Calculated properties

Within PET-OMAD-S (machine-learned potential), Sc3IrGa2AlGe2 (Amm2) (remark: without LO-TO splitting) is found to have a highest phonon wavenumber at q = 0 (without LO–TO splitting) of 340 1/cm.